DFT results

Calculations on AlB2-type titanium diboride with MS1 yield a density of states within about 0.4 eV of the Fermi energy of 0.138 states/eV per atom.
With DFT (r2SCAN), we obtain for Y substituting for Ti in Ti2C in Fd-3m (12.5% Y) a density of states within about 0.4 eV of the Fermi energy of 0.572 states/eV per atom.
With mBEEF, we obtain for a neutral Hf antisite on the Fe site (HfFe) (site 2 of 3) in orthorhombic Hf6Fe5Ni in No. 71 (supercell size: 24 atoms) a density of states within about 0.4 eV of the Fermi energy of 0.768 states/eV per atom.
With hybrid DFT (HSE06), we obtain for a neutral Cr vacancy (site 2 of 2) in Mo5Cr3N8 in Pmm2 (32-atom cell) a density of states within about 0.4 eV of the Fermi energy of 0.233 states/eV per atom, a spin polarization P close to the Fermi level of 10.81 %, a M_tot per cell of 7.669 μ_B and a largest on-site spin moment of 2.472 μ_B.
With r2SCAN+D3(BJ), we obtain for triclinic NiTeBr in No. 2 (remark: doubtful: a missing or small moment may come from starting with too little spin, or none) a density of states within about 0.4 eV of the Fermi energy of 0.795 states/eV per atom.
With hybrid DFT (HSE06), we obtain for Ag substituting for Mg in MgNiIn5 in P4/mmm (1 in 4) a density of states within about 0.4 eV of the Fermi energy of 0.370 states/eV per atom.
Calculations on a neutral Ta antisite on the Al site (TaAl) (next to 8 Al and 4 Ta) in tetragonal TiTaRuAl5 in No. 123 (supercell size: 32 atoms) with DFT (r2SCAN) yield a density of states within about 0.4 eV of the Fermi energy of 0.602 states/eV per atom.
Calculations on hexagonal RbAmCO5 in No. 194 with EV93 (remark: doubtful) yield a density of states within about 0.4 eV of the Fermi energy of 0.425 states/eV per atom and a spin polarization P close to the Fermi level of 100 %.
With BEEF-vdW, we obtain for tetragonal LaRh4In6 in No. 121 a density of states within about 0.4 eV of the Fermi energy of 0.564 states/eV per atom.
With DFT (r2SCAN), we obtain for a neutral vacant N site (VN) in trigonal Ti6CN in No. 163 (supercell size: 48 atoms) a density of states within about 0.4 eV of the Fermi energy of 0.870 states/eV per atom.
Calculations on Hf-site Sc (ScHf) in tetragonal Hf2TaRu in No. 123 (1 in every 16 substituted) with HSE12s yield a density of states within about 0.4 eV of the Fermi energy of 0.654 states/eV per atom.
Calculations on V5Al in C2/m with DFT (PBEsol) yield a density of states within about 0.4 eV of the Fermi energy of 1.075 states/eV per atom.
With vdW-DF, we obtain for Lu-site Zr (ZrLu) in orthorhombic LuPtAl in No. 62 (1 in every 8 substituted) a density of states within about 0.4 eV of the Fermi energy of 0.512 states/eV per atom.
Calculations on a neutral Al vacancy in Heusler HfCu2Al in Fm-3m (32-atom cell) with hybrid DFT (HSE06) yield a density of states within about 0.4 eV of the Fermi energy of 0.252 states/eV per atom.
Calculations on a neutral vacant Zn site (VZn) in tetragonal Y4Au3Zn in No. 123 (supercell size: 32 atoms) with DFT-LDA yield a density of states within about 0.4 eV of the Fermi energy of 0.774 states/eV per atom.
With DFT (r2SCAN), we obtain for orthorhombic Sr2Ti2Bi2OF2 in No. 69 a density of states within about 0.4 eV of the Fermi energy of 0.330 states/eV per atom.